Formula  System  Method  Remark  Isotropic ⁶⁷Zn hyperfine coupling [MHz]  Principal ⁶⁷Zn hyperfine value (smallest in size) [MHz]  Principal ⁶⁷Zn hyperfine value (middle in size) [MHz]  Principal ⁶⁷Zn hyperfine value (largest in size) [MHz]
amorphous InGaZnO₄ (a-InGaZnO₄)  Zn atom (neighbours O at 1.86, 1.88 and 1.98 Å; nearest metal Zn at 2.89 Å; 2.18 Å from the defect) at an O vacancy (charge +1; the missing O was bonded to 2 In, 1 Ga and 1 Zn; nearest metals Zn at 2.2 Å, In at 2.2 Å, In at 2.4 Å, Ga at 2.8 Å and Zn at 3.2 Å)  LAK on r2SCAN geometries  not checked against measurements; a learned potential made the glass; it may ionize in a larger cell; the isotropic part lacks core polarization; this form is never the stable one in HSE06  29.4  24.5  27.6  36.0
amorphous In-Ga-Zn oxide (In:Ga:Zn = 2:1:3)  Zn atom (neighbours O at 1.89, 1.96 and 2.16 Å; H at 1.69 Å; nearest metal Ga at 2.64 Å; 1.69 Å from the defect) at an O vacancy holding one H (charge 0; as H on metal; the missing O was bonded to 2 In, 1 Ga and 1 Zn; nearest metals Zn at 2.1 Å, In at 2.2 Å, In at 2.2 Å, Ga at 2.2 Å and Zn at 3.4 Å)  LAK on r2SCAN geometries  not checked against measurements; a learned potential made the glass; the isotropic part lacks core polarization; this form is never the stable one in HSE06  40.8  36.8  38.2  47.3
a-GaZnO (Ga:Zn = 1:2)  Zn atom (neighbours O at 1.91, 1.97, 2.06, 2.10 and 2.47 Å; nearest metal Zn at 2.91 Å; 3.53 Å from the defect) at interstitial H (charge 0; as H on metal; nearest metals Zn at 1.9 Å, Zn at 1.9 Å, Zn at 2.8 Å, Ga at 2.9 Å and Ga at 3.4 Å)  LAK on r2SCAN geometries  a learned potential made the glass; the structure isn't a minimum in HSE06; the isotropic part lacks core polarization; this form is never the stable one in HSE06  -4.7  -3.3  -5.1  -5.6
a-GaZnO (Ga:Zn = 1:5)  Zn atom (neighbours O at 1.91, 1.95 and 2.06 Å; nearest metal Zn at 2.55 Å; 2.67 Å from the defect) with the most spin in its sphere at an O vacancy holding one H (charge 0; as H on metal; the missing O was bonded to 1 Ga and 2 Zn; nearest metals Ga at 1.6 Å, Zn at 2.1 Å, Zn at 2.9 Å, Zn at 3.1 Å and Zn at 3.5 Å)  LAK on r2SCAN geometries  not checked against measurements; a learned potential made the glass; the isotropic part lacks core polarization; this form is never the stable one in HSE06  344  330  331  369
a-GaZnO (Ga:Zn = 1:1)  Zn atom (neighbours O at 1.92, 1.99 and 2.04 Å; nearest metal Ga at 2.54 Å; 1.7 Å from the defect) at an O vacancy holding one H (charge 0; as H on metal; the missing O was bonded to 1 Ga and 2 Zn; nearest metals Ga at 1.6 Å, Zn at 1.7 Å, Zn at 2.3 Å, Ga at 3.2 Å and Ga at 3.4 Å)  HSE06 on r2SCAN geometries  not checked against measurements; a learned potential made the glass; the isotropic part lacks core polarization; this form is never the stable one in HSE06  367  353  355  393
non-crystalline In–Ga–Zn oxide with [In]:[Ga]:[Zn] = 1:1:2  Zn atom (neighbours O at 2.04, 2.09, 2.11, 2.12 and 2.17 Å; H at 1.75 Å; nearest metal In at 3.00 Å; 1.75 Å from the defect) at interstitial H (charge 0; as H on metal; nearest metals Zn at 1.7 Å, Zn at 2.3 Å, In at 2.7 Å, Ga at 2.7 Å and Zn at 3.0 Å)  LAK on r2SCAN geometries  a learned potential made the glass; the isotropic part lacks core polarization; this form is never the stable one in HSE06  -35.6  -16.5  -41.1  -49.3
non-crystalline In–Ga–Zn oxide with [In]:[Ga]:[Zn] = 1:3:2  Zn atom (neighbours O at 1.93, 2.03, 2.03 and 2.05 Å; nearest metal Ga at 2.73 Å; 4.69 Å from the defect) at an O vacancy (charge +1; the missing O was bonded to 1 In, 1 Ga and 2 Zn; nearest metals Ga at 1.6 Å, Zn at 1.8 Å, In at 2.6 Å, Zn at 2.8 Å and Ga at 3.4 Å)  r2SCAN  not checked against measurements; a learned potential made the glass; the isotropic part lacks core polarization; this form is never the stable one in HSE06  11.7  10.6  11.1  13.5
non-crystalline In–Ga–Zn oxide with [In]:[Ga]:[Zn] = 5:1:6  Zn atom (neighbours O at 1.92, 2.00, 2.08 and 2.20 Å; H at 1.87 Å; nearest metal Zn at 2.60 Å; 1.87 Å from the defect) at an O vacancy holding one H (charge 0; as H on metal; the missing O was bonded to 2 In and 2 Zn; nearest metals Zn at 1.9 Å, Zn at 2.1 Å, In at 2.1 Å, In at 2.3 Å and In at 3.7 Å)  HSE06 on r2SCAN geometries  not checked against measurements; a learned potential made the glass; the isotropic part lacks core polarization; this form is never the stable one in HSE06  22.6  17.2  21.1  29.4
non-crystalline In–Ga–Zn oxide with [In]:[Ga]:[Zn] = 3:1:2  Zn atom (neighbours O at 1.95, 1.96, 1.98 and 2.14 Å; H at 1.73 Å; nearest metal Ga at 2.88 Å; 1.73 Å from the defect) at interstitial H (charge 0; as H on metal; nearest metals Zn at 1.7 Å, In at 2.6 Å, In at 2.7 Å, Zn at 3.0 Å and Ga at 3.0 Å)  r2SCAN  a learned potential made the glass; the structure isn't a minimum in HSE06; the isotropic part lacks core polarization; this form is never the stable one in HSE06  -46.0  -21.4  -53.5  -63.1
non-crystalline In–Ga–Zn oxide with [In]:[Ga]:[Zn] = 1:3:6  Zn atom (neighbours O at 1.94, 2.00, 2.11, 2.28 and 2.41 Å; nearest metal Ga at 2.93 Å; 4.37 Å from the defect) at an O vacancy (charge +1; the missing O was bonded to 2 Ga and 1 Zn; nearest metals Ga at 1.8 Å, Zn at 2.2 Å, Ga at 2.3 Å, Zn at 3.1 Å and Ga at 3.1 Å)  LAK on r2SCAN geometries  not checked against measurements; a learned potential made the glass; it may ionize in a larger cell; the isotropic part lacks core polarization; this form is never the stable one in HSE06  16.1  15.8  16.2  16.4
a-InZnO (In:Zn = 1:3)  Zn atom (neighbours O at 1.94, 2.00 and 2.00 Å; nearest metal Zn at 2.84 Å; 1.94 Å from the defect) with the most spin in its sphere at an O vacancy (charge +1; the missing O was bonded to 1 In and 3 Zn; nearest metals Zn at 1.9 Å, Zn at 2.0 Å, Zn at 2.1 Å, In at 2.2 Å and Zn at 3.1 Å)  LAK on r2SCAN geometries  not checked against measurements; a learned potential made the glass; it may ionize in a larger cell; the isotropic part lacks core polarization; this form is never the stable one in HSE06  276  266  267  296
a-InZnO (In:Zn = 1:5)  Zn atom (neighbours O at 1.90, 1.95 and 2.09 Å; nearest metal Zn at 2.66 Å; 1.29 Å from the defect) with the most spin in its sphere at an O vacancy (charge +1; the missing O was bonded to 1 In and 3 Zn; nearest metals Zn at 1.3 Å, Zn at 1.7 Å, Zn at 2.3 Å, In at 2.6 Å and Zn at 3.3 Å)  r2SCAN  not checked against measurements; a learned potential made the glass; it may ionize in a larger cell; the isotropic part lacks core polarization; this form is never the stable one in HSE06  257  246  250  275
a-InZnO (In:Zn = 1:2)  Zn atom (neighbours O at 1.95, 1.99 and 2.00 Å; H at 1.64 and 1.85 Å; nearest metal Zn at 2.80 Å; 1.64 Å from the defect) at an O vacancy holding two H (charge +1; as two H on metals; the missing O was bonded to 1 In and 3 Zn; nearest metals Zn at 1.7 Å, In at 1.9 Å, Zn at 2.2 Å, Zn at 2.7 Å and In at 3.2 Å)  r2SCAN  a learned potential made the glass; the isotropic part lacks core polarization; this form is never the stable one in HSE06  -51.3  -33.8  -49.7  -70.3
amorphous In-Ga-Zn oxide (In:Ga:Zn = 3:1:1)  Zn atom (neighbours O at 1.88, 1.95 and 1.96 Å; H at 1.73 Å; nearest metal Zn at 2.89 Å; 1.73 Å from the defect) at an O vacancy holding one H (charge 0; as H on metal; the missing O was bonded to 3 In; nearest metals In at 1.9 Å, In at 2.1 Å, In at 2.5 Å, Zn at 2.6 Å and In at 3.6 Å)  r2SCAN  not checked against measurements; a learned potential made the glass; the isotropic part lacks core polarization; this form is never the stable one in HSE06  8.4  6.0  7.4  11.9